When a (100)-oriented surface of Sn2Ni3Sb (Cmcm) (11.8 Å thick film) is calculated with EV93, the electron work function is 3.97 eV. We ran HSE06 on the Se_O defect (site 1 of 4) in NbGaO4 (C2/m) (substitution level 1/24) and found that its calculated maximum gap around the Fermi energy is 3.155 eV and its calculated HOMO-LUMO gap is 3.155 eV. When the (001) surface of Ir2Rh (Immm) (4.0 Å film) is calculated with HISS (remark: doubtful: it includes the strain energy of another functional's geometry), the E_surf is 3.41 J/m2. We ran r²SCAN on the Ta_Nb defect in NbHfTe4 (P-3m1) (substitution level 1/4) and found that its electronic DOS in a window of about ±0.4 eV centered on the Fermi energy is 0.431 states/eV per atom. When the (100) surface of V8Ni (I4/mmm) (8.7 Å film) is calculated with PBEsol, the average nearest-neighbour interatomic distance is 2.402 Å, the height difference between the highest and lowest nuclei in the film is 7.129 Å and the minimum nearest-neighbour distance is 2.155 Å. When the Cl_O defect (site 6 of 7) in Nb8Na3K3P5O35 (R32) (substitution level 1/35) is calculated with HISS (remark: doubtful: the average over energy may be far from the value at the Fermi level itself, and can even change the other way), the electronic DOS in a window of about ±0.4 eV centered on the Fermi energy is 0.109 states/eV per atom. When a (001)-oriented surface of Al5Ru6Nb (Immm) (19.1 Å thick film) is calculated with r²SCAN, the electron work function is 4.71 eV. We ran PBEsol on the Sn_Al defect in AlIn5P4As2 (Pm) (substitution level 1/4) (remark: doubtful) and found that its ΔE_sub is 1.39 eV. When a sheet of Mo3S2Se3Te (Cm) (1 layer) is calculated with HISS, the calculated minimum direct energy gap is 1.956 eV and the mh* (harmonic average over directions) is 0.537 m_e. When a (10-10) film of Sr2CaAg6 (about 7 Å thick ({11-20} on the underlying hexagonal axes), with Cd for the outermost Ag) is calculated with HSEsol, the electron work function is 3.47 eV. We ran HSE06 on the S_O defect (5-fold site) in CrLiRbO4 (P63) (substitution level 1/24) and found that its calculated maximum gap around the Fermi energy is 3.359 eV and its calculated HOMO-LUMO gap is 3.359 eV. When a (110)-oriented surface of Ag3Au2Pd2 (C2/m) (11.0 Å thick film) is calculated with r²SCAN, the E_surf is 1.39 J/m2.